With r2SCAN+rVV10, we obtain for the (001) surface of K2CuNbS4 in Fddd (ending in K over 2 S, from the bulk band edges) an electron affinity χ of 2.65 eV.